Calculated properties

A neutral Rh vacancy in LiRhGa2 in Fm-3m (64-atom cell) was studied in r²SCAN+rVV10+SOC, where its DOS near E$_{F}$ (about ±0.4 eV) equals 0.330 states/eV per atom. The (110) face of AlRu$_{2}$Ta$_{3}$ in No. 123 (4.2 Å film) was studied in HSE06, where its computed E$_{g}$ equals 0.00 eV. A neutral C interstitial in Cu2Zn3 in Fdd2 (30-atom cell) was studied in PBEsol, where its DOS near E$_{F}$ (about ±0.4 eV) equals 0.223 states/eV per atom. Within PBEsol, CaLaSi$_{2}$ in No. 63 is found to have a formation energy of -0.68 eV per atom. Within r²SCAN+rVV10, a neutral lead-on-iron antisite in Ba$_{3}$Fe$_{2}$O$_{9}$Pb in No. 164 (30-atom cell, from the pure elements) (remark: doubtful: it includes the strain energy of another functional's geometry) is found to have an energy of formation of 1.78 eV. A sheet of Bi2Sb2Se3Te3 was studied in LAK, where its ionisation energy equals 5.41 eV. Within HSE12+SOC, a 2D sheet of Br$_{2}$O$_{2}$Pb$_{4}$S in No. 12 (2 layers) is found to have an ionisation energy of 6.08 eV. An indium substitutional on silver in AgLaPt$_{4}$ in No. 216 (1 in 8) was studied in PET-OMAD-S (machine-learned potential), where its ΔE$_{sub}$ equals -1.22 eV. Ru substituting for Si in orthorhombic SiS2 in Ibam (1 in 16) was studied in MS-B86bl (remark: doubtful: it includes the strain energy of another functional's geometry), where its ΔE$_{sub}$ equals 3.13 eV. A neutral germanium monovacancy in GeLaZr in No. 129 (24-atom cell) was studied in vdW-DF3-opt2, where its DOS near E$_{F}$ (about ±0.4 eV) equals 1.263 states/eV per atom. ordered Mg$_{0.25}$Hg$_{0.75}$Te in No. 31 was studied in LAK, where its computed largest spacing between adjacent energy levels near the Fermi level equals 0.448 eV and its computed energy gap between occupied and unoccupied states equals 0.448 eV. Within r2SCAN, the (11-20) surface of TiTa2Mo6 in P-31m (7.7 Å film) is found to have a vacuum work function of 4.01 eV. Within r2SCAN, an oxygen substitutional on nitrogen in NNiSiSr in No. 129 (1 in 8) is found to have a DOS near E$_{F}$ (about ±0.4 eV) of 0.350 states/eV per atom. Within HSE06, the (11$\bar{2}$0) face of As$_{2}$In$_{5}$N$_{2}$P in No. 160 (7.9 Å film) is found to have a computed E$_{g}$ of 1.07 eV. Within PBEsol, ordered PuSb$_{0.5}$P$_{0.5}$ in No. 123 is found to have a DOS near E$_{F}$ (about ±0.4 eV) of 3.242 states/eV per atom, a near-E$_{F}$ spin polarization of 96.49 %, a largest local magnetic moment (spin contribution) of 4.730 Bohr magnetons and a mixing energy relative to PuSb and PuP in the Fm$\bar{3}$m structure of 141.6 meV/atom. A neutral zirconium monovacancy (site 1 of 3) in ordered Hf$_{0.25}$Zr$_{0.75}$S$_{1.75}$Se$_{0.25}$ in No. 156 (36-atom cell) was studied in PBE0-1/3, where its computed largest spacing between adjacent energy levels near the Fermi level equals 2.503 eV and its computed energy gap between occupied and unoccupied states equals 2.503 eV.